First-principles data

| crystal | space group | case | method | result | experiment |
|---|---|---|---|---|---|
| Sn3O5Te | P21 | - | r2SCAN+rVV10 | density 6.56 g/cm³; energy above competing phases 46 meV/atom; cohesive energy 4.63 eV/atom; states at Fermi level 0.07 per eV per atom | - |
| A15 AlNb₃ | No. 223 | - | r2SCAN meta-GGA | density 7.29 g/cm³; energy above competing phases 37 meV/atom; cohesive energy 5.95 eV/atom; states at Fermi level 1.65 per eV per atom | density 7.3 g/cm³ (A15) |
| AlZr3N5 | Cmcm | - | r2SCAN meta-GGA | density 6.00 g/cm³; energy above competing phases 120 meV/atom; cohesive energy 6.60 eV/atom | - |
| CuAu-ordered AlCuS₂ | - | - | r2SCAN meta-GGA | density 3.50 g/cm³; cohesive energy 4.31 eV/atom | AlCuS2 (I-42d): density 3.45 g/cm³ |
| N₄Nb₂Zr | No. 15 | no spin | r2SCAN meta-GGA | density 6.38 g/cm³; cohesive energy 6.78 eV/atom; states at Fermi level 0.154 per eV per atom | - |
| N₂₁Sc₈Ti₁₀ | No. 8 | - | r2SCAN meta-GGA | density 4.40 g/cm³; energy above competing phases 51 meV/atom; cohesive energy 6.47 eV/atom; states at Fermi level 0.09 per eV per atom | - |
| Hf₂NiO₅ | No. 14 | - | r2SCAN+U | density 9.38 g/cm³; energy above competing phases 69 meV/atom | - |
| cubic CoSe₂ | - | - | revTPSS | density 7.44 g/cm³; states at Fermi level 0.30 per eV per atom | density 7.09 g/cm³ (trogtalite, pyrite type, cubic) |
| Mg₂MoSe₃ | No. 1 | - | r2SCAN+rVV10 | density 5.19 g/cm³; energy above competing phases 31 meV/atom; cohesive energy 4.10 eV/atom | - |
| NbS₁₂Sn₇ | No. 6 | - | r2SCAN meta-GGA | density 4.45 g/cm³; energy above competing phases 31 meV/atom; cohesive energy 3.81 eV/atom; states at Fermi level 0.04 per eV per atom | - |
| C₂CuF₁₂Fe₂GeO₄ | No. 53 | - | r2SCAN+rVV10 | density 3.33 g/cm³; energy above competing phases 38 meV/atom; cohesive energy 4.69 eV/atom | - |
| tetragonal CoSe | - | - | r2SCAN+rVV10 | density 6.19 g/cm³; energy above competing phases 104 meV/atom; cohesive energy 4.02 eV/atom; states at Fermi level 0.74 per eV per atom | CoSe (NiAs type, P63/mmc): density 7.65 g/cm³; CoSe (P63/mmc): cohesive energy 721 kJ/mol, or 3.74 eV per atom (heats of formation) |
| BaO₅RuSn | No. 187 | - | r2SCAN meta-GGA | density 6.89 g/cm³; energy above competing phases 58 meV/atom; cohesive energy 5.15 eV/atom | - |
| ThSi2-type Si₂Y | No. 141 | - | r2SCAN meta-GGA | density 4.18 g/cm³; cohesive energy 5.05 eV/atom; states at Fermi level 0.416 per eV per atom | density 4.39 g/cm³ (tetragonal, theoretical density) |
| V6(PO4)4(OH)3F | P1 | - | r2SCAN+U | density 3.50 g/cm³; energy above competing phases -1 meV/atom | - |
| InMo₂Ti | No. 131 | - | r2SCAN meta-GGA | density 8.72 g/cm³; energy above competing phases 203 meV/atom; cohesive energy 4.57 eV/atom; states at Fermi level 0.90 per eV per atom | - |
| C₃MoRe₄ | No. 187 | - | r2SCAN meta-GGA | density 16.22 g/cm³; energy above competing phases 3 meV/atom; cohesive energy 7.43 eV/atom; states at Fermi level 0.23 per eV per atom | - |
| La₂O₆TbTi | No. 31 | - | r2SCAN+U | density 6.88 g/cm³; energy above competing phases 36 meV/atom | - |
| BiMoO₄ | No. 14 | - | r2SCAN+rVV10 | density 7.60 g/cm³; energy above competing phases 49 meV/atom; cohesive energy 5.17 eV/atom | - |
| CsCl-type TiZn | - | - | DFT (PBEsol) | density 6.32 g/cm³; energy above competing phases -8 meV/atom; states at Fermi level 0.22 per eV per atom | - |
| Fe3N | P4mm | - | r2SCAN meta-GGA | density 5.57 g/cm³; energy above competing phases 413 meV/atom; cohesive energy 4.38 eV/atom; states at Fermi level 0.20 per eV per atom | Fe3N (P6322): density 7.36 g/cm³ |
| Cu₂V₃W₅ | No. 99 | - | r2SCAN meta-GGA | density 13.89 g/cm³; energy above competing phases 63 meV/atom; cohesive energy 6.18 eV/atom; states at Fermi level 0.33 per eV per atom | - |
| Be₄N₄Si | No. 215 | - | r2SCAN meta-GGA | density 3.06 g/cm³; energy above competing phases 129 meV/atom; cohesive energy 5.51 eV/atom | - |
| Cu₂HfRuS₅ | No. 1 | no spin | r2SCAN+rVV10 | density 5.95 g/cm³; states at Fermi level 0.433 per eV per atom | - |